## AlCpI2 adsorbed on Al-terminated Al3Ta(110)
rev-vdW-DF2 results
shortest Al–Ta bond length between adsorbate and surface: 2.70 Å
minimum Al(ads)-Al(surf) bond distance: 2.89 Å
shortest I–Al bond length between adsorbate and surface: 2.81 Å
intra-adsorbate Al–C bond length: 2.13 Å
maximum C-C bond length within the adsorbate: 1.45 Å
longest Al–I bond in the adsorbed species: 2.85 Å